Computed values

Formula & Symmetry & Theory & Pd-site bond distance averaged over the first neighbor shell [Å] \\
\hline
Pd2GeSi & P2_1 & GGA-PBE & 2.873 \\